Simulation summary

Formula & Symmetry & Functional & Result \\
\hline
TlTe & I4/mcm & r²SCAN+rVV10 & nearest neighbours (Te–Te) 3.01 Å; nearest neighbours (Tl–Te) 3.44 Å \\
Ba$_{3}$Pb$_{2}$SbO$_{9}$ & No. 2 & r2SCAN & nearest neighbours (Sb–O) 2.00 Å; nearest neighbours (Pb–O) 2.14 Å; nearest neighbours (Ba–O) 2.76 Å \\
Ti6FePd & C2/m & r2SCAN & nearest neighbours (Ti–Fe) 2.35 Å; nearest neighbours (Fe–Pd) 2.76 Å \\
TiNbRhIr & No. 119 & r2SCAN & nearest neighbours (Nb–Rh) 2.75 Å; nearest neighbours (Ti–Ir) 2.75 Å; nearest neighbours (Ti–Rh) 2.75 Å \\
W13Mo3 & Amm2 & r2SCAN & nearest neighbours (Mo–Mo) 2.74 Å; nearest neighbours (W–Mo) 2.74 Å \\
Cu$_{2}$ZnTeO$_{6}$ & No. 15 & r2SCAN & nearest neighbours (Cu–O) 1.89 Å; nearest neighbours (Te–O) 1.91 Å; nearest neighbours (Zn–O) 1.93 Å \\
NaAc(CO$_{3}$)$_{2}$ & No. 26 & r2SCAN & nearest neighbours (C–O) 1.28 Å; nearest neighbours (Na–O) 2.39 Å; nearest neighbours (Ac–O) 2.61 Å \\
Sc$_{8}$Cu$_{2}$In & No. 12 & r2SCAN & nearest neighbours (Sc–Cu) 2.58 Å; nearest neighbours (Sc–In) 3.01 Å \\
Y$_{2}$Ir$_{7}$B$_{3}$ & No. 191 & r2SCAN & nearest neighbours (Ir–B) 2.14 Å; nearest neighbours (Ir–Ir) 2.68 Å; nearest neighbours (Y–Ir) 3.04 Å \\
RbLa(SO4)2 & P2/c & r2SCAN & nearest neighbours (S–O) 1.45 Å; nearest neighbours (La–O) 2.43 Å; nearest neighbours (Rb–O) 3.00 Å \\
Rb$_{3}$Tl$_{3}$PuBr$_{8}$ & No. 166 & r²SCAN+U & nearest neighbours (Pu–Br) 3.04 Å; nearest neighbours (Tl–Br) 3.36 Å; nearest neighbours (Rb–Br) 3.42 Å \\
BaZn$_{5}$ & No. 191 & r2SCAN & nearest neighbours (Zn–Zn) 2.68 Å; nearest neighbours (Ba–Zn) 3.27 Å \\
CaPd$_{3}$PtB & No. 191 & r2SCAN & nearest neighbours (Pd–B) 2.14 Å; nearest neighbours (Pd–Pt) 2.78 Å; nearest neighbours (Ca–Pd) 3.09 Å; nearest neighbours (Ca–Pt) 3.14 Å \\
EuZnSi & No. 194 & r2SCAN & nearest neighbours (Zn–Si) 2.43 Å; nearest neighbours (Eu–Zn) 3.25 Å \\
CuGaRhS$_{4}$ & No. 91 & r2SCAN & nearest neighbours (Cu–S) 2.27 Å; nearest neighbours (Rh–S) 2.35 Å; nearest neighbours (Ga–S) 2.42 Å \\
Rb3K2AuSb2 & R-3m & r²SCAN+rVV10 & nearest neighbours (Au–Sb) 2.65 Å; nearest neighbours (K–Sb) 3.55 Å; nearest neighbours (Rb–Au) 3.58 Å; nearest neighbours (Rb–K) 3.75 Å \\